Calculated properties

r2SCAN predicts that Ag2PdIrF8(010) surface (P-1, no. 2) (terminated by Ag over F) has a tensile surface stress averaged over directions of -0.3 N/m.
r2SCAN gives Pb2O3(001) surface (P2_1/c, no. 14) (terminated by Pb (out of PbO) over O, O (out of PbO), Pb, O, O, Pb, PbO, O, O, PbO and Pb) a surface energy of 0.60 J/m2.
r2SCAN with HSE06 band edges gives Se on S's site in Cu2B2SeS3 (C2) (site 4c at 0.25 0.77 0.31, in the growth that favours it most) a formation energy with Fermi level in mid gap of 0.16 eV.
HSE06 predicts that Cd on the Si site in β-Si3N4 (P6_3/m, no. 176) (remark: further charges may be stable) has a zero phonon line (electron capture at charge -1) of 4.29 eV, a relaxation energy (electron capture at charge -1) of 0.90 eV, a mean phonon energy (electron capture at charge -1) of 94 meV, a lower bound on the Huang Rhys factor (electron capture at charge -1) of 9.5, a classical barrier to nonradiative capture (electron capture at charge -1) of 3.22 eV and an emission peak if radiative (electron capture at charge -1) of 3.40 eV.